Simulation summary

Li2Ta4O11(11-20) in No. 167
functional: r2SCAN+rVV10
surface energy: 1.27 J/m²

Sc4PtGa3 in Pmm2, (112) surface
functional: r2SCAN
surface energy: 1.39 J/m²

Ta4W(100) in No. 87
functional: r2SCAN+rVV10
surface energy: 3.25 J/m²

ZnBeSe2(110) in No. 122
functional: r2SCAN
surface energy: 0.48 J/m²

chalcopyrite ZnSnP2(213) in No. 122
functional: r2SCAN+rVV10
remark: may be polar
surface energy: 1.12 J/m²

Fe6AlGe(312) in No. 123
functional: r2SCAN
surface energy: 2.16 J/m²

Mn2Co3Al(110) in No. 65
functional: r2SCAN
surface energy: 2.49 J/m²

Sc3AuO in I4/mcm, (211) surface
functional: r2SCAN+rVV10
surface energy: 1.82 J/m²

Ga2TeSe2(010) in No. 9
functional: r2SCAN+rVV10
surface energy: 0.47 J/m²

Ti2Ag5(001) in No. 139
functional: r2SCAN
surface energy: 0.97 J/m²

MgZnS2(001) in No. 115
functional: r2SCAN
surface energy: 0.73 J/m²

tetragonal CsN3(100) in No. 140
functional: r2SCAN
surface energy: 0.17 J/m²

Mn3Al2B2(170) in No. 65
functional: r2SCAN
surface energy: 2.23 J/m²

Sc3Mo4(0001) in No. 166
functional: r2SCAN
surface energy: 1.76 J/m²

InNbO3(210) in No. 227
functional: r2SCAN
surface energy: 0.58 J/m²

Hf2CuSi4(150) in No. 63
functional: r2SCAN
surface energy: 1.86 J/m²

TiMoAs2(011) in No. 26
functional: r2SCAN
surface energy: 1.31 J/m²

Zr5Si3N in P63/mcm, (0001) surface
functional: r2SCAN
surface energy: 2.00 J/m²

Ti4CN(11-1) in No. 14
functional: r2SCAN
surface energy: 2.64 J/m²

RhZn6 in C2/c, (20-1) surface
functional: r2SCAN+rVV10
surface energy: 1.34 J/m²

Zr12Tl3Sn(100) in No. 229
functional: r2SCAN
surface energy: 1.63 J/m²

HoAlGe in Cmcm, (130) surface
functional: r2SCAN+rVV10
surface energy: 1.19 J/m²

La2SbS5(111) in No. 55
functional: r2SCAN
surface energy: 0.57 J/m²

Sc4MgIn3 in Pmma, (201) surface
functional: r2SCAN
surface energy: 1.35 J/m²

SrAg2In5(121) in No. 71
functional: r2SCAN
surface energy: 0.59 J/m²

Ga3O3(AsO4) in No. 160, (01-11) slab
functional: r2SCAN+rVV10
remark: may be polar
surface energy: 1.60 J/m²

MgZn3S4 in P-43m, (110) surface
functional: r2SCAN
surface energy: 0.58 J/m²

Ag2ZnBr2Cl2 in C2, (010) surface
functional: r2SCAN+rVV10
remark: may be polar
surface energy: 0.54 J/m²

Sc2InN(10-12) in No. 194
functional: r2SCAN
surface energy: 1.42 J/m²

Ho2V2C3(31-1) in No. 12
functional: r2SCAN
surface energy: 1.52 J/m²

La2Pd4Cu3(131) in No. 64
functional: r2SCAN
surface energy: 1.25 J/m²

γ-Ni2SiO4(311)
functional: r2SCAN+U
surface energy: 1.96 J/m²